## ScMn₃Pt₁₂ (space group P4/mmm, #123)
MACE-MPA-0 (machine-learned potential) results
E_f: -0.55 eV atom⁻¹

## PAt3 (space group R-3)
DFT-PBEsol results
remark: doubtful: it includes the strain energy of another functional's geometry
E_f: -0.15 eV atom⁻¹

## Sn₃HfSSe₇ (space group Cm, #8)
MACE-MPA-0 (machine-learned potential) results
remark: doubtful: it includes the strain energy of another functional's geometry
E_f: -0.60 eV atom⁻¹

## Hf₃MoS₅Te₃ (space group P3m1, #156)
PET-OMat-S (machine-learned potential) results
remark: doubtful: it includes the strain energy of another functional's geometry
E_f: -1.03 eV atom⁻¹

## Li₂MgHgN₂ (space group R3m, #160)
DFT (r2SCAN) results
E_f: -0.26 eV atom⁻¹

## SnZrSe₂Te₂ (space group C2/m, #12)
rVV10 results
E_f: -0.61 eV atom⁻¹

## W₃GaC₂ (space group P6₃/mmc, #194)
PET-OMat-S (machine-learned potential) results
E_f: 0.12 eV atom⁻¹

## HfTi3C2Se2 (space group P3m1)
PET-OMat-S (machine-learned potential) results
E_f: -1.10 eV atom⁻¹

## NbPt₃S₄Se₄ (space group P6̄m2, #187)
LAK results
remark: doubtful: it includes the strain energy of another functional's geometry
E_f: -0.10 eV atom⁻¹

## RbKNaSb (space group P6̄m2, #187)
PET-MAD-S 1.6+D3(BJ) (machine-learned potential) results
E_f: -0.59 eV atom⁻¹

## Ca₃RhCu (space group P2₁/m, #11)
DFT-PBEsol results
E_f: -0.20 eV atom⁻¹

## Mg₂LuBiO₆ (space group R3, #146)
MS0 results
E_f: -2.44 eV atom⁻¹